- hexagonal Zr$_{6}$RuSb$_{2}$ (P-62m): r²SCAN plasma energy 3.0 eV, root mean square Fermi speed 0.28 ×10⁶ m/s, coupling weighted logarithmic mean phonon energy 12 meV, coupling weighted root mean square phonon energy 14 meV, lambda times mean square phonon energy 180 meV², phonon energy below which half of lambda lies 11 meV